{"compound": "trigonal AgPt₂Se₃", "space_group": "P-3m1, trigonal", "system": "electrons in the conduction band", "method": "r2SCAN+SOC", "remark": "The undoped crystal's own electrons and holes change the coefficient by 10 μV/K or more up to 10¹⁸ per cm³ at 300 K, up to 10¹⁹ at 600 K and up to 10²⁰ at 900 K, and the second set's often at heavier doping and lower temperature too. Those values hang on the gap, and on giving electrons and holes the same relaxation time. r2SCAN usually makes a gap too narrow. HSE06 gives these bands a gap of 0.55 eV", "highest power factor over relaxation time (300 K) [×10¹⁰ W/(m K² s)]": 21, "highest power factor over relaxation time (600 K) [×10¹⁰ W/(m K² s)]": 61, "highest power factor over relaxation time (900 K) [×10¹⁰ W/(m K² s)]": 93}
{"compound": "triclinic Al₁₁O₁₅N", "space_group": "P1, triclinic", "method": "r²SCAN", "Frohlich binding (hole) [meV]": 540, "Frohlich binding (electron) [meV]": 158}